Computed values

We ran PET-OMAD-S (machine-learned potential) on gold indium telluride (AuInTe2) (space group P1, No. 1) (under biaxial strain of +1.6% in the (001) plane) and found that its atomic volume is 30.2 A^3/atom.
When intermetallic Sr2Au (space group Pnnm, No. 58) (under biaxial strain of +2.4% in the (010) plane) is calculated with LDA, the atomic volume is 39.0 A^3/atom.